Calculated properties

Ga4Sb2S9 in P21/m, No. 11
functional: a fit to the RPA's screening (on r2SCAN's bands)
screening wave vector: 1.25 Å⁻¹

NiSi3 (nickel silicide) in P21/m, No. 11, (100) facet
functional: r²SCAN
molecular H2O adsorption energy (DFT, r2SCAN): -0.34 eV

Sc6As2S in P-62m
functional: r2SCAN+rVV10
calculated density: 4.40 g/cm^3
E_hull (compound itself excluded from the hull): 81 meV per atom
atomization energy per atom: 4.98 eV per atom
N(E_F): 0.84 per eV per atom

Ba3SrSb2O9 in P63/m, (0001) surface
functional: r²SCAN
ionization potential (IP): 3.8 eV

Cu2HgSnSe2S2 in C2, interstitial O
functional: the study of a defect (r2SCAN, against HSE06's band edges)
mid-gap defect formation energy in the most favourable chemical-potential limit: 2.38 eV
interstitial formation energy at mid-gap (elemental reference): -0.15 eV

CaAuCd intermetallic in Pnma, No. 62, (100) facet
functional: r²SCAN
work function: 2.9 eV

Mg4Ti5OsO16 in P1
functional: r²SCAN
E_form: -2.9 eV per atom

MgFe(CO3)2 in R-3, No. 148
functional: r2SCAN+U
E_form: -2.0 eV per atom

Zn2SnSiN4 in Pmn21, V on Sn's site
functional: r2SCAN, against HSE06's band edges
defect donor level below the conduction band edge: 0.87 eV
depth ΔE of the deepest defect level from the closer of E_c and E_v: 0.87 eV

Ti5MoN6 in P3112
functional: r²SCAN
calculated density: 6.07 g/cm^3
E_hull (compound itself excluded from the hull): 33 meV per atom
atomization energy per atom: 6.49 eV per atom
N(E_F): 0.45 per eV per atom

C4H6O3 in P21/c
functional: r2SCAN+rVV10
STH level depth: 4.62 eV
E_ST (hole): 1.181 eV

PbCeV2O8 (lead cerium vanadium oxide) in I-4m2, No. 119
functional: r2SCAN+U
volume: 15 Å³/atom